1. Ag6GaSn [P4/mmm]: r2SCAN (remark: metallic, and in good metals electrons carry most of the heat) bulk over shear modulus 4.40, longitudinal sound speed 3.52 km/s, transverse sound speed 1.47 km/s, mean sound speed 1.66 km/s, Debye temperature 189 K, minimum lattice thermal conductivity 0.52 W/(m K)
2. ScZr₂Sb [Cmcm]: r2SCAN (remark: metallic, and in good metals electrons carry most of the heat) bulk over shear modulus 2.04, longitudinal sound speed 4.80 km/s, transverse sound speed 2.61 km/s, mean sound speed 2.91 km/s, Debye temperature 303 K, minimum lattice thermal conductivity 0.68 W/(m K)
3. Ca₃GeS₄ [Pmm2]: r2SCAN bulk over shear modulus 1.55, longitudinal sound speed 6.06 km/s, transverse sound speed 3.57 km/s, mean sound speed 3.95 km/s, Debye temperature 416 K, minimum lattice thermal conductivity 0.92 W/(m K)
4. SrFeP₂O₇ [P2₁/c]: r²SCAN+U bulk over shear modulus 1.79, longitudinal sound speed 5.71 km/s, transverse sound speed 3.23 km/s, mean sound speed 3.59 km/s, Debye temperature 456 K, minimum lattice thermal conductivity 1.2 W/(m K)